HSE06+D3(BJ)//r²SCAN+rVV10 gives ruthenium cluster (n = 6) on a monolayer WSe2 support (lowest-energy isomer identified, without surface reaction) (remark: the same calculation in r2SCAN+rVV10 missed its lab check; rests on an intact structure that is metastable against reacting with the surface; its magnetic state differs between methods) an energy to split into adsorbed clusters of 4 and 2 atoms of 3.71 eV.
GGA-PBEsol gives ruthenium cluster (n = 6) on a monolayer MoS2 support (lowest-energy isomer identified, without surface reaction) (remark: the same calculation in r2SCAN+rVV10 missed its lab check; rests on an intact structure that is metastable against reacting with the surface; its magnetic state differs between methods) an energy to split into adsorbed clusters of 4 and 2 atoms of 2.05 eV.
RPBE gives 6-atom nickel cluster on the (100) surface of copper (lowest-energy isomer identified, without surface reaction) (remark: the same calculation in r2SCAN+rVV10 missed its lab check; a larger cell may hold a lower, longer shape) an energy to split into adsorbed clusters of 4 and 2 atoms of 0.85 eV.
HSE06+D3(BJ)//r²SCAN+rVV10 predicts that 6-atom In cluster on H-passivated Si(111) with one H per surface Si atom (lowest-energy isomer identified, without surface reaction) (remark: the same calculation in r2SCAN+rVV10 missed its lab check; a larger cell may hold a lower, longer shape; rests on an intact structure that is metastable against reacting with the surface) has an energy to split into adsorbed clusters of 4 and 2 atoms of 1.80 eV.